DFT results

[transition-state theory on r2SCAN+rVV10] Ge(100)-(2×1):H with one H per dimer atom, reaction Ge-H* + B2H6 → Ge-B2H5* + H2, supercell area 1.28 nm², p_gas = 10 Pa (remark: this method missed its lab check on sticking probabilities; a higher saddle may lie on the way; other bonds change too; the saddle may be that of another motion): log10 of the net rate per site in s⁻¹ at 150 °C, ignoring competing reactions = -11.6, log10 of the net rate per site in s⁻¹ at 250 °C, ignoring competing reactions = -9.0, log10 of the net rate per site in s⁻¹ at 350 °C, ignoring competing reactions = -7.3, log10 of the net rate per site in s⁻¹ at 450 °C, ignoring competing reactions = -6.0
[transition-state theory on optB88-vdW//r2SCAN+rVV10] bare tungsten(110), reaction [C4H9S]* + SiH3(NiPr2) → NiPr2* + [C4H9S]SiH3 (SiH3(NiPr2) = (diisopropylamino)silane) at a full inhibitor layer of butanethiol (bound by BuSH → C4H9S* + ½ H2; 6.1 per nm²), less one molecule per cell,, supercell area 1.48 nm², p_gas = 10 Pa (remark: not checked against measurements; from a constrained structure, not a true saddle; the final products' energy is unknown; the reference layer relaxed to a lower form; with estimated vibrations): log10 of the net rate per site in s⁻¹ at 150 °C, ignoring competing reactions = -33.5, log10 of the net rate per site in s⁻¹ at 250 °C, ignoring competing reactions = -27.5, log10 of the net rate per site in s⁻¹ at 350 °C, ignoring competing reactions = -23.3